| crystal | space group | case | observed | functional | remark | result |
|---|---|---|---|---|---|---|
| Pb2SSe | R-3m | +3% biaxial strain in the (0001) plane | - | PBEsol | - | cell length a 4.372 Å; length of lattice vector c 20.10 Å; D_calc 7.870 g cm⁻³; mean nearest-neighbour distance 3.010 Å; d_min(Se–first shell) 3.068 Å; longest Se bond length in the first coordination shell 3.068 Å |
| rhombohedral ordered Si0.25Ge0.75 | R3m | - | - | revPBE | doubtful: it includes the strain energy of another functional's geometry | E_f 0.0 eV per atom |
| LaAlO3 | I4/mcm | +3% biaxial strain in the (001) plane | unstrained LaAlO3 (perovskite, R-3c): band gap 5.6 eV | PBE0@PBE | - | calculated Eg 6.2 eV |
| Mg2CdZnO4 | Cm | - | - | PBEsol | - | conduction-band effective mass 0.21 m_e |